[r2SCAN+rVV10] H-terminated Ge(001)-(2×1) except at the reaction site, reaction Si2H5* + H* → SiH2* + SiH4(g) (elimination from an adsorbed fragment; the group's SiH3 leaves with the other site's H, and its Si atom bonds to that site) at neighbouring atoms of two dimers in one row (Ge-Si2H5 and Ge-H), in-plane supercell area 2.56 nm²: d(Si–H) at the TS (bond formed) = 1.54 Å, d(Si–Ge) at the TS (bond formed) = 3.91 Å, transition-state interatomic distance of the Si–Si bond broken in the reaction = 3.42 Å, d(Ge–H) at the TS (bond cleaved) = 1.88 Å, lower-bound estimate of the transition structure's imaginary frequency = 132 1/cm